According to r²SCAN, the (11-20) surface of Pb4GeTe5 [R-3m] (6.7 Å film) has an IP of 4.42 eV. At the r²SCAN+rVV10 level, MgVO3(010) surface [#63] (15.2 Å thick layer) shows an IP of 5.20 eV. According to r²SCAN, In3Al2N3P2(010) surface [#8] (7.2 Å thick layer) has an IP of 5.31 eV. At the HISS level, RbZnInAs2(100) surface [#12] (13.5 Å thick layer) shows an IP of 4.17 eV. According to DFT-LDA, bismuth indate(001) surface [#62] (8.4 Å thick layer) has an IP of 5.54 eV. At the sX-LDA level, PbCdSnTe3(010) surface [#44] (12.6 Å thick layer) (remark: doubtful: this k-mesh is coarse for a metal) shows an IP of 4.54 eV. At the HISS+SOC level, a two-dimensional crystal of HfPt2S2Se4 [#12] (2-layer-thick film) shows an IP of 6.17 eV. According to r²SCAN, BaLaFeO4(100) surface [#107] (5.6 Å thick layer) has an IP of 3.01 eV.